Computed values

r2SCAN ΔSCF on r2SCAN+rVV10 geometries run on bare Ru(0001), surface Ru atom (bonded to H and 9 Ru; level with the adsorbate-free surface's top heavy atom) beside reacted EtI (split into C2H5 (on Ru) and I (on Ru)), coverage 0.99 per nm² (remark: its lab check passed, but had no case like this; other products may be lower) finished: Ru 3d5/2 core-level binding energy (CLBE, Fermi-level reference, aligned to one measured peak) = 279.65 eV, XPS chemical shift of Ru 3d5/2 from the substrate component = -0.34 eV, Ru 3d5/2 BE shift from the substrate line (initial-state part only) = -0.29 eV, final-state component of the Ru 3d5/2 CLS (referenced to the substrate line) = -0.05 eV